monoclinic HfO2 (P21/c), interstitial Ru, charge 0 / DFT (r2SCAN) / atoms-in-molecules (AIM) charge of one hafnium atom 3.1 Å from the defect's center: 2.61 e / O Bader charge (mean of 2 atoms, 3.2 Å from defect centre): -1.36 e / atoms-in-molecules (AIM) charge of one oxygen atom 3.3 Å from the defect's center: -1.36 e / atoms-in-molecules (AIM) charge of one hafnium atom 3.4 Å from the defect's center: 2.64 e / atoms-in-molecules (AIM) charge of one oxygen atom 4.1 Å from the defect's center: -1.34 e / atoms-in-molecules (AIM) charge of one hafnium atom 4.8 Å from the defect's center: 2.64 e